monoclinic Bi2Ge2O7 (P21/c); r2SCAN; theoretical density: 6.71 g/cm³; energy relative to competing phases: 52 meV/atom; atomization energy per atom: 4.51 eV/atom
hexagonal Al2Be3Co (P63/mmc); PBEsol; theoretical density: 3.76 g/cm³; energy relative to competing phases: 77 meV/atom; D(E_F): 0.27 per eV per atom